Simulation summary

formula, space group, system, method, remark, formation energy [eV per atom], expt.
half-Heusler NiPbTi, -, -, SCAN+rVV10, -, -0.42, -
nickel platinum silicide Ni5PtSi3, No. 38, -, BLYP, doubtful: it includes the strain energy of another functional's geometry, -0.34, -
wurtzite-stannite Cu2GeHgS4, No. 31, -, DFT (PBEsol), -, -0.35, -
strontium lanthanum ruthenium oxide SrLa2RuO6, No. 148, -, hybrid DFT (HSE06), doubtful: it includes the strain energy of another functional's geometry, -2.70, -
ordered Au3In0.5Al0.5, No. 123, -, DFT (PBEsol), -, -0.17, -
zinc sulfide, No. 156, -, PET-OMat-S+D3(BJ) (machine-learned potential), -, -0.88, "ZnS (phase not stated): formation enthalpy = -205.6 kJ/mol, or -1.065 eV/atom (298 K)"
MnNdOTe2, No. 12, -, DFT (PBEsol), -, -1.49, -
ordered HfSe1.25S0.75, No. 6, ordered Pm structure with 50% unlike-atom pairs, PET-OMAD-S+D3(BJ) (machine-learned potential), -, -1.45, -
Na2GeBr3Cl2I, Cm, -, DFT (PBEsol), -, -1.08, -
Y-Zn-Al-Ga compound YZn2AlGa, No. 28, -, DFT (PBEsol), -, -0.43, -
cadmium beryllium mercury sulfide CdBe2HgS4, No. 121, -, DFT (LDA), doubtful: it includes the strain energy of another functional's geometry, -0.76, -
rubidium strontium zinc sulfide Rb2SrZn2S4, No. 12, -, DFT (PBEsol), -, -1.27, -